Computed values

crystal, symmetry, system, theory, remark, result
MgAsP, Pna21, -, RS-DDH, -, calculated band gap 1.97 eV
BiNb5, #65, -, PET-MAD-S 1.6 (machine-learned potential), -, formation energy 0.05 eV atom⁻¹
HgCd2S2Te, #119, "gold substituting for cadmium, 1 in 10", HSE06, -, calculated largest gap near E_F 0.425 eV; calculated energy gap between occupied and unoccupied states 0.425 eV; total spin moment per cell 1 μB; highest spin magnetic moment among all atomic sites 0.198 μB
Sn6CuAu3Pd2, #164, -, PBEsol, without LO-TO splitting, highest phonon wavenumber at q = 0 (without LO–TO splitting) 197 cm-1
Ba2Sr7, P-3m1, -, MACE-MPA-0 (machine-learned potential), -, incompressibility 11 GPa
SnPt2SSe5, Cm, -, PET-MAD-S 1.6 (machine-learned potential), doubtful: it includes the strain energy of another functional's geometry, formation energy -0.45 eV atom⁻¹
Sn2Ni2Cu3Ag, #166, "(11-20) facet, 6.4 Å film", LDA, doubtful: it includes the strain energy of another functional's geometry, surface energy γ 1.35 J/m2
Hg6SSe5, #1, "phosphorus substituting for selenium (site 5 of 5), 1 in 10", vdW-DF-cx, -, calculated energy gap between occupied and unoccupied states 0.000 eV
Al4Ga2N5As, #8, "neutral nitrogen vacancy (site 3 of 5), 24-atom cell", r2SCAN, -, average outward displacement of the defect's nearest neighbors -0.081 angstrom; maximum host-atom displacement Δr_max 0.429 angstrom
Bi2Sc2La2P, #139, "neutral lanthanum vacancy, 35-atom cell, from the pure elements", PET-OMat-S (machine-learned potential), -, formation energy E_f 1.83 eV
MnKO4, #62, "(001) facet, 7.4 Å film", PBEsol, -, IP 7.66 eV
Os2U, #194, "(10-10) facet, 14.0 Å film", HSE06, -, electron work function 4.02 eV